{"formula": "TaCo2B2", "sg": "I4/mmm", "xc": "DFT-r2SCAN", "density [g/cc]": 11.23, "energy above the lowest-energy combination of other phases [meV/atom]": 4, "E_coh [eV/atom]": 6.46, "Fermi-level density of states [per eV per atom]": 0.49}